Relaxed structures from a DFT study of these cases:
- the Cl-O pair (Cl off-centre on a vacant Al site and interstitial O) in CuAl2 (I4/mcm); θ phase structure, 96-site supercell
- Cl off-centre on a vacant Al site in CuAl2 (I4/mcm); θ phase structure, 96-site supercell
- interstitial O in CuAl2 (I4/mcm); θ phase structure, 96-site supercell

They can include metastable forms, forms that only their symmetry keeps from distorting, and reference structures, such as a clean host or a free molecule. Many lattices were held, and may come from another functional. Learned potentials proposed many of the starting structures, and made any amorphous part.

A supercell with Cl in place of Al (63 Al, 1 Cl and 32 Cu atoms), relaxed in r2SCAN:
96
Lattice="0 -11.9845 0 11.9845 0 0 -5.9923 -5.9923 9.5887" pbc="T T T"
Al 3.937 -11.044 0.002
Cl 9.341 -5.639 0.991
Cu 0.001 -12.005 1.189
Cu 5.974 -11.983 1.193
Cu 2.997 -9.006 1.193
Cu 8.994 -9.02 1.192
Cu 0.143 -6.032 1.198
Cu 5.961 -5.986 1.192
Cu 2.976 -2.995 1.189
Cu 8.948 -2.853 1.198
Al 3.949 -12.926 2.395
Al 9.95 -12.893 2.429
Al 2.055 -11.031 2.395
Al 8.019 -11.029 2.395
Al -0.935 -9.985 2.384
Al 5.023 -9.958 2.386
Al 0.995 -8.074 2.411
Al 6.902 -8.078 2.417
Al 3.952 -6.962 2.395
Al 2.087 -5.031 2.429
Al 4.996 -3.931 2.384
Al 1.042 -1.954 2.413
Al 6.907 -2.001 2.411
Al 10.278 -7.278 2.455
Al 7.703 -4.702 2.455
Al -0.815 -3.811 2.515
Cu 0.021 -11.969 3.6
Cu 5.996 -11.965 3.6
Cu 3.015 -8.985 3.6
Cu 8.987 -8.985 3.601
Cu 0.007 -5.97 3.592
Cu 5.996 -5.994 3.601
Cu 3.012 -2.976 3.6
Cu 9.011 -2.989 3.592
Al -0.944 -14.011 4.808
Al 5.022 -13.981 4.799
Al 2.076 -12.905 4.829
Al 8.041 -12.936 4.792
Al -2.047 -11.04 4.794
Al 3.986 -10.995 4.794
Al 1 -9.958 4.799
Al 6.945 -9.935 4.802
Al 5.046 -8.036 4.802
Al 2.045 -6.94 4.792
Al 8.052 -6.929 4.802
Al -2.044 -5.041 4.788
Al 3.94 -5.043 4.794
Al 0.97 -3.94 4.808
Al -0.893 -8.083 4.903
Al 6.898 -3.889 4.903
Cu -2.985 -14.981 5.988
Cu 3.005 -14.971 5.986
Cu 0.009 -11.976 5.986
Cu 6.008 -11.968 6
Cu -3.002 -8.992 5.99
Cu 3.013 -8.973 6
Cu 0 -5.982 5.988
Cu 5.989 -5.998 5.99
Al 0.914 -14.066 7.106
Al -0.973 -15.954 7.181
Al 5.037 -15.952 7.188
Al 6.968 -14.035 7.173
Al -2.026 -12.949 7.185
Al 3.962 -12.917 7.184
Al -3.932 -11.055 7.173
Al 2.064 -11.019 7.184
Al -0.971 -9.944 7.188
Al 6.906 -8.074 7.165
Al 0.946 -8.012 7.173
Al -2.05 -6.953 7.179
Al 3.926 -6.928 7.173
Al -3.957 -5.046 7.179
Al 2.031 -5.022 7.185
Al 4.964 -10.017 7.307
Cu -2.982 -15.004 8.38
Cu 3.006 -14.969 8.375
Cu 0.011 -11.975 8.375
Cu 6.041 -12.04 8.391
Cu -3.036 -9 8.38
Cu 2.94 -8.939 8.391
Cu -0.024 -5.978 8.38
Cu 5.981 -6.032 8.38
Al 5.138 -14.129 9.517
Al 1.801 -13.18 9.534
Al 0.851 -9.843 9.517
Al 3.963 -17.028 9.576
Al -4.993 -16.005 9.576
Al 0.942 -15.96 9.586
Al -0.979 -14.038 9.586
Al -3.89 -12.967 9.556
Al -2.047 -11.018 9.576
Al -5.053 -9.976 9.586
Al -1.024 -7.989 9.576
Al 5.005 -8.049 9.586
Al -3.953 -6.949 9.558
Al 2.013 -6.886 9.556

A supercell with Cl in place of Al (63 Al, 1 Cl and 32 Cu atoms), relaxed in r2SCAN:
96
Lattice="0 -11.9845 0 11.9845 0 0 -5.9923 -5.9923 9.5887" pbc="T T T"
Al 9.946 -11.014 -0.001
Al 0.987 -9.984 0.001
Al 6.945 -9.949 0
Al 11.1 -8.124 0.002
Al 5.032 -8.036 0
Al 2.061 -6.95 0.002
Al 8.003 -6.978 0.003
Al 3.966 -5.035 -0.001
Al 0.974 -3.957 0.001
Al 6.857 -3.881 0.002
Al 4.996 -2.009 0.001
Al 11.024 -2.022 0.001
Al 2.052 -0.944 0.001
Al 8.03 -0.935 0.002
Cu -0.007 -11.992 1.196
Cu 5.993 -11.985 1.199
Cu 2.996 -8.987 1.199
Cu 8.992 -8.953 1.203
Cu 0.05 -6.027 1.219
Cu 6.028 -5.989 1.203
Cu 2.989 -3.003 1.196
Cu 8.954 -2.946 1.219
Al 3.953 -12.94 2.391
Al 9.93 -12.921 2.42
Al 2.041 -11.028 2.391
Al 8.027 -11.019 2.397
Al -0.964 -9.947 2.403
Al 5.034 -9.947 2.38
Al 0.955 -8.057 2.421
Al 6.95 -8.031 2.427
Al 3.961 -6.954 2.397
Al 2.06 -5.051 2.42
Al 5.033 -3.96 2.403
Al 0.996 -2 2.407
Al 6.923 -2.041 2.421
Al 9.94 -6.987 2.508
Al 7.994 -5.041 2.508
Al -0.887 -3.883 2.482
Cu -0.007 -11.979 3.587
Cu 5.988 -11.974 3.597
Cu 3.007 -8.993 3.597
Cu 8.985 -9.013 3.618
Cu -0.014 -5.985 3.6
Cu 5.968 -5.996 3.618
Cu 3.001 -3.003 3.587
Cu 8.996 -3.011 3.6
Al -0.95 -14.031 4.799
Al 5.05 -14.042 4.757
Al 2.039 -12.942 4.79
Al 8.021 -12.949 4.796
Al -2.07 -11.057 4.793
Al 3.93 -11.051 4.761
Al 0.939 -9.931 4.757
Al 6.945 -9.937 4.787
Al -0.943 -8.046 4.828
Al 5.043 -8.035 4.787
Al 2.031 -6.96 4.796
Al 8.036 -6.945 4.794
Al -2.057 -5.053 4.833
Al 3.923 -5.067 4.793
Al 0.95 -3.946 4.799
Al 6.935 -3.939 4.828
Cu -2.986 -14.982 5.994
Cu 2.989 -15.01 5.969
Cu -0.029 -11.992 5.969
Cu 5.974 -11.976 5.992
Cu -2.988 -8.992 6.001
Cu 3.005 -9.007 5.992
Cu -0.001 -5.982 5.994
Cu 5.988 -5.984 6.001
Al 3.948 -12.988 7.073
Al 1.992 -11.032 7.073
Al 5.119 -9.861 7.094
Al -0.957 -15.938 7.211
Al 5.028 -15.939 7.185
Al 0.96 -14.021 7.165
Al 6.944 -14.048 7.171
Al -2.033 -12.945 7.194
Al -3.933 -11.04 7.169
Al -0.959 -9.953 7.185
Al 0.933 -8.036 7.171
Al 6.998 -7.983 7.181
Al -2.037 -6.946 7.198
Al 3.941 -6.929 7.169
Al -3.95 -5.033 7.198
Al 2.036 -5.029 7.194
Cu -2.997 -14.978 8.392
Cu 3 -14.945 8.386
Cu 0.036 -11.981 8.386
Cu 6.042 -12.014 8.372
Cu -3.001 -8.994 8.392
Cu 2.967 -8.938 8.372
Cu 0.003 -5.994 8.392
Cu 5.987 -5.998 8.392
Al -2.042 -17.023 9.588
Cl 3.712 -11.269 9.552

A supercell with Cl in place of Cu (64 Al, 1 Cl and 31 Cu atoms), relaxed in r2SCAN:
96
Lattice="0 -11.9845 0 11.9845 0 0 -5.9923 -5.9923 9.5887" pbc="T T T"
Al 3.943 -11.02 0.019
Al 9.974 -11.015 0.019
Al 0.965 -9.935 0.019
Al 5.028 -8.041 0.019
Al 2.049 -6.957 0.019
Al 8.003 -6.962 0.019
Al 0.97 -3.982 0.019
Al 5.023 -2.011 0.019
Cu -0.028 -12.012 1.199
Cu 6.02 -12.012 1.199
Cu 2.996 -8.988 1.199
Cu 8.988 -8.988 1.199
Cu -0.028 -5.965 1.199
Cu 6.02 -5.965 1.199
Cu 2.996 -2.996 1.199
Cl 8.988 -2.996 1.199
Al 3.934 -12.924 2.401
Al 2.049 -11.02 2.378
Al 8.003 -11.015 2.378
Al -0.94 -9.926 2.401
Al 5.028 -9.935 2.378
Al 6.932 -8.051 2.401
Al 0.965 -8.041 2.378
Al 3.943 -6.957 2.378
Al 9.974 -6.962 2.378
Al 2.059 -5.053 2.401
Al 5.023 -3.982 2.378
Al 0.97 -2.011 2.378
Al 9.977 -12.745 2.599
Al 8 -5.232 2.599
Al -0.76 -3.984 2.599
Al 6.753 -2.008 2.599
Cu 0.066 -11.959 3.621
Cu 5.966 -11.918 3.621
Cu 2.996 -8.988 3.575
Cu 8.988 -8.988 3.592
Cu 0.026 -6.058 3.621
Cu 5.926 -6.018 3.621
Cu 2.996 -2.996 3.592
Cu 8.988 -2.996 3.633
Al -0.938 -14.057 4.813
Al 5.02 -14.01 4.828
Al 2.064 -12.945 4.802
Al 8.065 -12.923 4.813
Al -2.025 -11.012 4.828
Al 3.937 -11.02 4.801
Al 0.965 -9.929 4.801
Al 6.952 -9.921 4.802
Al -0.96 -8.056 4.802
Al 5.028 -8.047 4.801
Al 2.055 -6.957 4.801
Al 8.017 -6.965 4.828
Al -2.073 -5.054 4.813
Al 3.929 -5.032 4.802
Al 0.973 -3.967 4.828
Al 6.931 -3.919 4.813
Cu -2.996 -14.981 6.032
Cu 2.996 -14.981 5.993
Cu 0.017 -12.002 5.993
Cu 6.009 -11.967 5.993
Cu -2.996 -8.988 5.993
Cu 2.996 -8.988 5.954
Cu -0.017 -6.009 5.993
Cu 5.975 -5.975 5.993
Al -0.965 -15.922 7.185
Al 5.032 -15.913 7.184
Al 0.96 -14.048 7.184
Al 6.957 -14.04 7.185
Al 3.967 -12.957 7.158
Al -2.055 -12.949 7.185
Al -3.929 -11.024 7.184
Al 2.073 -11.046 7.173
Al -0.973 -9.96 7.158
Al 5.054 -9.912 7.173
Al 0.938 -8.065 7.173
Al 6.965 -8.017 7.158
Al -2.064 -6.952 7.184
Al 3.919 -6.931 7.173
Al -3.937 -5.028 7.185
Al 2.025 -5.02 7.158
Cu -2.996 -14.981 8.411
Cu 2.996 -14.981 8.394
Cu -0.026 -12.051 8.365
Cu 6.058 -12.01 8.365
Cu -2.996 -8.988 8.394
Cu 2.996 -8.988 8.353
Cu -0.066 -5.966 8.365
Cu 6.018 -5.926 8.365
Al 3.984 -11.224 9.387
Al 0.76 -9.977 9.387
Al 5.232 -8 9.387
Al 2.008 -6.753 9.387
Al 0.94 -15.918 9.585
Al 5.053 -14.043 9.585
Al -2.059 -11.045 9.585
Al -3.934 -6.932 9.585

A supercell with Cl in place of Cu (64 Al, 1 Cl and 31 Cu atoms), relaxed in r2SCAN:
96
Lattice="0 -11.9845 0 11.9845 0 0 -5.9923 -5.9923 9.5887" pbc="T T T"
Al 3.938 -11.013 0.004
Al 0.977 -9.938 0.006
Al 5.033 -8.044 0.02
Al 7.961 -7.075 0.024
Al 2.041 -6.946 0.019
Al 0.906 -3.91 0.019
Al 4.979 -1.952 0.018
Cl 8.746 -3.883 1.132
Cu 0.011 -11.959 1.199
Cu 5.999 -11.961 1.203
Cu 8.987 -9.06 1.198
Cu 2.983 -8.985 1.198
Cu 5.989 -5.999 1.208
Cu -0.046 -5.943 1.191
Cu 2.999 -3 1.198
Al 3.947 -12.916 2.41
Al 9.976 -12.949 2.421
Al 8.039 -11.06 2.418
Al 2.054 -11.014 2.396
Al -0.951 -9.948 2.404
Al 5.008 -9.934 2.393
Al 6.924 -8.079 2.426
Al 0.943 -8.023 2.377
Al 10.017 -7.068 2.361
Al 3.923 -6.947 2.377
Al 2.041 -5.036 2.39
Al 5.091 -3.918 2.366
Al 1.052 -1.943 2.397
Al 6.922 -1.929 2.5
Al -0.741 -3.853 2.602
Al 8.04 -5.398 2.73
Cu 0.025 -11.972 3.609
Cu 5.973 -11.928 3.622
Cu 2.982 -8.972 3.574
Cu 8.983 -9.011 3.604
Cu -0.005 -6.012 3.601
Cu 5.916 -6.003 3.613
Cu 3.038 -2.998 3.593
Cu 9.019 -2.968 3.618
Al -0.929 -14.024 4.827
Al 5.067 -14.018 4.793
Al 2.073 -12.921 4.806
Al 8.049 -12.924 4.829
Al -2.038 -11.048 4.783
Al 3.949 -11.004 4.796
Al 0.948 -9.928 4.789
Al 6.94 -9.922 4.813
Al -0.957 -8.048 4.808
Al 5.025 -8.04 4.796
Al 2.034 -6.94 4.782
Al -2.072 -5.036 4.809
Al 3.929 -5.04 4.794
Al 0.979 -3.952 4.82
Al 6.96 -3.911 4.798
Al 7.998 -7.017 4.89
Cu 2.984 -8.967 5.948
Cu -2.985 -14.967 6.029
Cu 2.998 -14.99 5.979
Cu 0.026 -11.983 5.999
Cu 5.999 -11.958 6.002
Cu -3.001 -9.002 6.005
Cu -0.024 -5.988 5.984
Cu 5.99 -5.966 5.986
Al 3.987 -12.993 7.12
Al -0.986 -9.955 7.135
Al -0.959 -15.921 7.199
Al 5.048 -15.917 7.176
Al 0.949 -14.052 7.168
Al 6.959 -14.034 7.188
Al -2.035 -12.935 7.201
Al -3.927 -11.032 7.193
Al 2.067 -11.018 7.17
Al 5.02 -9.91 7.19
Al 0.926 -8.038 7.178
Al 6.919 -8.041 7.212
Al -2.063 -6.938 7.184
Al 3.946 -6.913 7.153
Al -3.946 -5.018 7.189
Al 2.031 -5.043 7.189
Cu 2.993 -8.922 8.344
Cu -2.99 -14.963 8.409
Cu 3 -14.999 8.377
Cu 0.012 -12.017 8.386
Cu 6.065 -12.001 8.37
Cu -3.008 -8.992 8.395
Cu -0.033 -5.968 8.373
Cu 6.017 -5.953 8.371
Al 3.958 -11.345 9.313
Al 0.696 -9.886 9.358
Al 5.04 -7.936 9.526
Al 2.04 -6.879 9.53
Al 3.986 -17.02 9.571
Al 0.955 -15.94 9.588
Al 5.063 -14.071 9.56
Al -2.056 -11.045 9.587
Al -3.942 -6.931 9.574

A supercell with interstitial Cl (64 Al, 1 Cl and 32 Cu atoms), relaxed in r2SCAN:
97
Lattice="0 -11.9845 0 11.9845 0 0 -5.9923 -5.9923 9.5887" pbc="T T T"
Al 3.94 -11.041 0.007
Al 9.934 -11.034 0
Al 6.951 -9.949 0.003
Al 5.032 -8.029 0.003
Al 10.993 -7.997 0.01
Al 2.046 -6.938 0
Al 8.038 -6.943 0.009
Al 3.947 -5.047 0
Al 9.939 -5.042 0.009
Al 0.96 -3.955 0.003
Al 6.984 -3.988 0.01
Al 11.025 -2.036 0.003
Al 8.043 -0.951 0
Al 2.053 -0.944 0.007
Al 0.893 -9.881 0.137
Al 5.1 -2.104 0.137
Cu -0.006 -11.982 1.201
Cu 5.998 -11.987 1.201
Cu 2.994 -8.983 1.201
Cu 8.986 -8.994 1.197
Cu 0.006 -5.99 1.197
Cu 5.986 -5.995 1.197
Cu 2.998 -3.002 1.201
Cu 8.991 -2.99 1.197
Al 6.885 -8.096 2.261
Al -0.893 -3.889 2.261
Al 3.946 -12.935 2.388
Al 9.939 -12.93 2.397
Al 2.046 -11.034 2.388
Al 8.038 -11.039 2.397
Al 5.001 -9.98 2.387
Al -0.96 -9.948 2.394
Al 0.959 -8.028 2.394
Al 3.942 -6.943 2.397
Al 9.932 -6.936 2.39
Al 2.051 -5.042 2.397
Al 8.045 -5.049 2.39
Al 5.033 -3.957 2.394
Al 0.991 -2.005 2.387
Al 6.953 -2.037 2.394
Cu 0.01 -11.985 3.587
Cu 5.983 -11.984 3.587
Cu 2.996 -8.998 3.587
Cu 8.997 -8.993 3.586
Cu 0.004 -6.001 3.586
Cu 5.988 -5.984 3.586
Cu 2.996 -2.987 3.587
Cu 8.98 -2.992 3.586
Al -0.857 -8.131 4.71
Al 7.589 -7.392 4.725
Al -1.597 -4.593 4.725
Al 6.85 -3.853 4.71
Al -0.927 -13.958 4.798
Al 4.987 -13.975 4.783
Al 2.055 -12.926 4.784
Al 8.02 -12.906 4.772
Al -2.028 -11.063 4.772
Al 3.937 -11.043 4.784
Al 1.006 -9.994 4.783
Al 6.919 -10.011 4.798
Al 4.969 -8.061 4.798
Al 2.075 -6.961 4.772
Al 3.918 -5.024 4.772
Al 1.023 -3.923 4.798
Cu 2.996 -14.958 5.993
Cu -2.996 -14.869 5.993
Cu 0.023 -11.985 5.993
Cu 5.97 -11.985 5.993
Cu -2.996 -9.1 5.993
Cu 2.996 -9.011 5.993
Cl -2.996 -5.992 5.993
Cu 0.111 -5.992 5.993
Cu 5.881 -5.992 5.993
Al 4.969 -15.908 7.187
Al 1.006 -13.975 7.203
Al 6.919 -13.958 7.187
Al -2.028 -12.906 7.214
Al 3.937 -12.926 7.202
Al -3.965 -11.063 7.214
Al 2.055 -11.043 7.202
Al -0.927 -10.011 7.187
Al 4.987 -9.994 7.203
Al 1.023 -8.061 7.187
Al 3.918 -6.961 7.214
Al 2.075 -5.024 7.214
Al -0.857 -15.838 7.276
Al 6.85 -8.131 7.276
Al -1.597 -7.392 7.261
Al -4.395 -4.593 7.261
Cu -2.988 -14.976 8.4
Cu 2.996 -14.971 8.399
Cu 0.01 -11.984 8.399
Cu 5.983 -11.985 8.399
Cu -3.005 -8.993 8.4
Cu 2.996 -8.998 8.399
Cu 0.004 -5.984 8.4
Cu 5.988 -6.001 8.4

A supercell with Cl in place of Al and interstitial O (63 Al, 1 Cl, 32 Cu and 1 O atoms), relaxed in r2SCAN:
97
Lattice="0 -11.9845 0 11.9845 0 0 -5.9923 -5.9923 9.5887" pbc="T T T"
Al 1.011 -10.025 0.007
Al 6.934 -9.956 0.017
Al 11.165 -8.167 0.035
Al 5.025 -8.046 0.017
Al 2.111 -6.991 0.013
Al 6.814 -3.816 0.035
Al 4.955 -1.986 0.007
Al 2.029 -0.968 0.02
Al 7.989 -0.885 0.013
Al 7.944 -7.036 0.231
Cu -0.006 -12.021 1.205
Cu 5.958 -11.977 1.201
Cu 8.989 -9.094 1.218
Cu 3.004 -9.023 1.201
Cu 0.099 -6.035 1.183
Cu 5.887 -5.992 1.218
Cu 2.959 -3.002 1.205
Cu 8.945 -2.897 1.183
O 8.879 -6.101 1.538
Al -0.915 -3.911 2.325
Al 3.937 -12.945 2.408
Al 9.94 -12.928 2.423
Al 8.02 -11.061 2.417
Al 2.036 -11.043 2.408
Al -0.948 -9.97 2.399
Al 4.973 -10.007 2.397
Al 0.981 -8.041 2.403
Al 10.111 -7.092 2.368
Al 3.919 -6.961 2.417
Al 2.053 -5.04 2.423
Al 7.889 -4.869 2.368
Al 5.011 -3.944 2.399
Al 0.968 -2.028 2.426
Al 6.94 -2.015 2.403
Al 6.831 -8.15 2.506
Cu -0.002 -11.984 3.602
Cu 5.992 -11.989 3.591
Cu 2.992 -8.989 3.591
Cu 8.983 -8.973 3.6
Cu -0.025 -5.959 3.574
Cu 6.008 -5.998 3.6
Cu 2.997 -2.998 3.602
Cu 9.021 -3.021 3.574
Al 5.089 -14.073 4.676
Al 0.908 -9.891 4.676
Al -0.947 -14.022 4.792
Al 2.059 -12.921 4.792
Al 8.054 -12.945 4.777
Al -2.049 -11.038 4.796
Al 3.949 -11.032 4.789
Al 6.96 -9.941 4.778
Al -0.973 -7.996 4.817
Al 5.04 -8.021 4.778
Al 2.036 -6.927 4.777
Al 8.05 -6.93 4.813
Al -2.039 -5.035 4.819
Al 3.942 -5.045 4.796
Al 6.985 -3.969 4.817
Al 0.958 -3.943 4.792
Cu -2.97 -14.98 5.987
Cu 2.983 -14.973 6.002
Cu 0.007 -11.998 6.002
Cu 6.019 -11.966 5.98
Cu -2.986 -8.983 5.993
Cu 3.015 -8.961 5.98
Cu 0.001 -5.966 5.987
Cu 5.998 -5.982 5.993
Al 5.184 -9.797 7.046
Al 4.316 -13.295 7.116
Al 1.686 -10.664 7.116
Al 5.047 -15.985 7.208
Al -0.962 -15.942 7.205
Al 0.927 -14.054 7.227
Al 6.996 -14.074 7.168
Al -2.023 -12.956 7.209
Al -3.896 -11.033 7.158
Al -1.004 -9.934 7.208
Al 0.907 -7.984 7.168
Al 7.027 -7.954 7.19
Al -2.044 -6.945 7.19
Al 3.948 -6.892 7.158
Al -3.949 -5.04 7.19
Al 2.025 -5.019 7.209
Cu -2.985 -15.004 8.39
Cu 2.994 -14.969 8.427
Cu 0.011 -11.987 8.427
Cu 6.151 -12.03 8.376
Cl 3.393 -11.587 8.415
Cu -3.017 -8.988 8.398
Cu 2.95 -8.829 8.376
Cu -0.024 -5.981 8.39
Cu 5.992 -6.013 8.398
Al 3.964 -17.05 9.587
Al -2.059 -17.039 9.574
Al -2.069 -11.016 9.587
Al -5.052 -9.971 9.577
Al 5.009 -8.048 9.577

A supercell with Cl in place of Al and interstitial O (63 Al, 1 Cl, 32 Cu and 1 O atoms), relaxed in r2SCAN:
97
Lattice="0 -11.9845 0 11.9845 0 0 -5.9923 -5.9923 9.5887" pbc="T T T"
Al 3.972 -11.009 0.004
Al 6.932 -9.959 0.013
Al 5.022 -8.048 0.013
Cl 9.304 -5.677 0.998
Cu 0.002 -12.03 1.181
Cu 5.971 -11.975 1.203
Cu 3.005 -9.01 1.203
Cu 8.996 -9.024 1.198
Cu 0.144 -6.021 1.191
Cu 5.957 -5.985 1.198
Cu 2.951 -2.994 1.181
Cu 8.96 -2.852 1.191
Al 3.948 -12.927 2.405
Al 9.926 -12.871 2.448
Al 2.053 -11.033 2.405
Al 8.008 -11.012 2.4
Al -0.931 -9.984 2.379
Al 5.022 -9.959 2.413
Al 0.999 -8.072 2.405
Al 6.912 -8.069 2.438
Al 3.968 -6.973 2.4
Al 2.11 -5.054 2.448
Al 4.996 -3.927 2.379
Al 1.029 -1.967 2.411
Al 6.908 -1.997 2.405
Al 10.283 -7.271 2.458
Al 7.709 -4.698 2.458
Al -0.832 -3.829 2.463
Cu 0.021 -11.967 3.591
Cu 5.996 -11.966 3.611
Cu 3.015 -8.985 3.611
Cu 8.994 -8.978 3.607
Cu 0.015 -5.968 3.583
Cu 6.003 -5.987 3.607
Cu 3.014 -2.976 3.591
Cu 9.013 -2.981 3.583
Al -0.946 -14.006 4.779
Al 5.025 -13.973 4.805
Al 2.067 -12.914 4.811
Al 8.035 -12.942 4.79
Al -2.044 -11.036 4.785
Al 3.977 -11.004 4.797
Al 1.008 -9.956 4.805
Al 6.95 -9.93 4.786
Al 5.05 -8.031 4.786
Al 2.039 -6.945 4.79
Al 8.07 -6.91 4.785
Al -2.035 -5.031 4.757
Al 3.945 -5.041 4.785
Al 0.975 -3.942 4.779
Al -0.898 -8.084 4.904
Al 6.897 -3.895 4.904
Cu -2.978 -14.991 5.978
Cu 3.006 -14.966 5.978
Cu 0.015 -11.975 5.978
Cu 6.012 -11.939 6.017
Cu -3.032 -8.999 5.997
Cu 3.042 -8.969 6.017
Cu -0.011 -5.974 5.978
Cu 5.982 -6.028 5.997
Al 0.925 -14.056 7.091
Al -3.856 -11.13 7.144
Al 3.851 -6.852 7.144
Al -0.959 -15.94 7.162
Al 5.028 -15.944 7.176
Al 6.987 -14.075 7.161
Al -1.977 -12.993 7.18
Al 3.962 -12.94 7.2
Al 2.04 -11.019 7.2
Al -0.963 -9.953 7.176
Al 0.905 -7.994 7.161
Al 6.99 -7.99 7.227
Al -2.04 -6.949 7.175
Al -3.953 -5.036 7.175
Al 1.988 -4.973 7.18
Al 4.743 -10.238 7.448
Cu -2.958 -15.008 8.378
Cu 3.004 -14.957 8.376
Cu 6.081 -12.147 8.386
Cu 0.023 -11.977 8.376
O 5.902 -9.078 8.414
Cu -2.979 -8.998 8.38
Cu 2.833 -8.9 8.386
Cu -0.027 -5.954 8.378
Cu 5.982 -5.975 8.38
Al 5.139 -14.154 9.535
Al 1.778 -13.203 9.546
Al -4.932 -10.111 9.536
Al 0.827 -9.842 9.535
Al 4.87 -7.928 9.536
Al 3.96 -17.011 9.576
Al -4.972 -15.999 9.583
Al -3.871 -12.989 9.565
Al -2.03 -11.021 9.576
Al -1.019 -7.968 9.583
Al -3.891 -6.887 9.577
Al 1.991 -6.867 9.565

A supercell with Cl in place of Al and interstitial O (63 Al, 1 Cl, 32 Cu and 1 O atoms), relaxed in r2SCAN:
97
Lattice="0 -11.9845 0 11.9845 0 0 -5.9923 -5.9923 9.5887" pbc="T T T"
Al 9.95 -11.023 0.003
Al 3.958 -5.031 0.003
Cl 9.422 -5.559 0.812
Cu 0.001 -11.995 1.188
Cu 5.979 -11.989 1.182
Cu 2.991 -9.002 1.182
Cu 9.002 -8.974 1.217
Cu 0.106 -6.025 1.199
Cu 6.007 -5.978 1.217
Cu 2.985 -2.995 1.188
Cu 8.956 -2.89 1.199
Al 3.956 -12.929 2.38
Al 9.958 -12.885 2.41
Al 2.051 -11.025 2.38
Al 8.015 -11.043 2.375
Al -0.936 -9.961 2.393
Al 4.998 -9.983 2.373
Al 0.974 -8.062 2.407
Al 6.856 -8.125 2.381
Al 3.938 -6.966 2.375
Al 2.096 -5.023 2.41
Al 5.019 -3.932 2.393
Al 6.918 -2.022 2.407
Al 1.064 -1.933 2.409
Al -0.774 -3.77 2.464
Al 10.12 -7.137 2.572
Al 7.844 -4.861 2.572
Cu 0.028 -11.965 3.596
Cu 5.992 -11.968 3.589
Cu 8.991 -9.079 3.607
Cu 3.013 -8.989 3.589
Cu 0.069 -5.971 3.576
Cu 5.902 -5.989 3.607
Cu 3.015 -2.969 3.596
Cu 9.009 -2.928 3.576
O 8.965 -6.016 3.674
Al -1.907 -4.903 4.72
Al -0.938 -13.997 4.798
Al 4.997 -13.956 4.785
Al 2.077 -12.904 4.828
Al 8.033 -12.931 4.789
Al -2.036 -11.066 4.809
Al 3.98 -11.001 4.787
Al 1.025 -9.984 4.785
Al 6.934 -9.948 4.803
Al 5.033 -8.047 4.803
Al 7.874 -7.106 4.766
Al 2.05 -6.947 4.789
Al 3.915 -5.032 4.809
Al 0.984 -3.935 4.798
Al -0.843 -8.135 4.888
Al 6.845 -3.839 4.888
Cu -2.993 -15.008 5.971
Cu 3.002 -14.967 5.989
Cu 0.014 -11.979 5.989
Cu 6.009 -11.972 5.993
Cu -2.993 -8.979 5.988
Cu 3.009 -8.972 5.993
Cu -0.027 -5.989 5.971
Cu 6.001 -5.989 5.988
Al 0.94 -14.041 7.123
Al 5.03 -15.952 7.196
Al -0.954 -15.934 7.196
Al 6.973 -14.041 7.171
Al -2.023 -12.954 7.181
Al 3.964 -12.919 7.181
Al -3.925 -11.056 7.17
Al 2.061 -11.016 7.181
Al -0.972 -9.951 7.196
Al 6.884 -8.097 7.196
Al 0.94 -8.008 7.171
Al -2.056 -6.952 7.194
Al 3.925 -6.921 7.17
Al -3.956 -5.052 7.194
Al 2.027 -5.019 7.181
Al 4.958 -10.023 7.304
Cu -2.982 -15 8.372
Cu 3.013 -14.962 8.39
Cu 0.019 -11.968 8.39
Cu 6.049 -12.048 8.385
Cu -3.029 -9.004 8.383
Cu 2.933 -8.932 8.385
Cu -0.019 -5.978 8.372
Cu 5.977 -6.025 8.383
Al 1.834 -13.147 9.55
Al -2.046 -17.027 9.576
Al -4.999 -15.997 9.579
Al 0.951 -15.953 9.586
Al 5.129 -14.123 9.554
Al -0.972 -14.03 9.586
Al -3.897 -12.959 9.565
Al -5.053 -9.97 9.577
Al 0.857 -9.852 9.554
Al -1.016 -7.995 9.579
Al 5.01 -8.049 9.577
Al -3.963 -6.96 9.551
Al 2.022 -6.893 9.565
